Computed values

Formula  Symmetry  Functional  Result
triclinic Mn3 O8 P2  P1̄, #2  r2SCAN+U  main component V_zz of the EFG tensor at P -1.44 ×10²¹ V/m²; EFG asymmetry parameter η at the P site 0.28
triclinic C₂₀H₂₀I₂N₈  P1̄, #2  r2SCAN+rVV10  elastic stiffness C45 -13.7 GPa; elastic stiffness C46 4.9 GPa; elastic stiffness C56 -8.2 GPa
orthorhombic Pt₂B (platinum boride)  Pnma, #62  DFT (r2SCAN)  unscreened plasma energy of the conduction electrons 5.65 eV; smallest eigenvalue of the unscreened plasma frequency tensor 4.77 eV; position of the lowest plasmon resonance 14.64 eV; absorptance averaged over the solar spectrum in the opaque limit 43 %; luminous transmittance of a 10 nm thick film 26 %; energy width ΔE of the hyperbolic window 0.00 eV
Tl2YScTe4  P2/m  r2SCAN + SOC  spin splitting ΔE_VB 0.00 meV; valence-band spin-splitting coefficient α 0.00 eV Å; spin-splitting energy ΔE (CB) 0.00 meV; coefficient α of the linear-in-k spin splitting in the conduction band 0.00 eV Å